Computed values

Calculations on the recoil ejection of AlCl from the surface of initially clean Al(111) with 3.6 Cl atoms added per nm² (kick along the outward normal to the group fragment of 1 Al and 1 Cl as a whole with ligands that it shared with its neighbours, which has 8 Al-Al and 1 Cl-Al bonds to the surface and whose Al lies 3.55 Å below the highest atom, 0.83 nm² cell at 0 K, one trajectory after a recoil of 4.001 eV) with r2SCAN molecular dynamics yield a force pulling the fragment of 1 Al and 1 Cl back (at 15.56 fs) of 1.08 eV/Å, a force pulling the fragment of 1 Al and 1 Cl back (at 31.5 fs) of 1.51 eV/Å, a force pulling the fragment of 1 Al and 1 Cl back (at 47.99 fs) of 1.52 eV/Å, a force pulling the fragment of 1 Al and 1 Cl back (at 69.96 fs) of 1.11 eV/Å, a force pulling the fragment of 1 Al and 1 Cl back (at 93.29 fs) of 0.85 eV/Å and a force pulling the fragment of 1 Al and 1 Cl back (at 124.46 fs) of 0.51 eV/Å.